At the HSE06 level, the Rb_i^{0} defect in Rb2GeF6 (P63mc) (supercell of 36 atoms) (remark: doubtful: the moment doesn't fit the electron count, so bands are partly filled on this k-mesh) shows a calculated width of the largest electronic gap close to EF of 6.704 eV, a calculated ε(lowest unoccupied) − ε(highest occupied) of 0.000 eV, a total magnetic moment per cell of 0.500 μB and a largest atomic spin magnetic moment of 0.269 μB.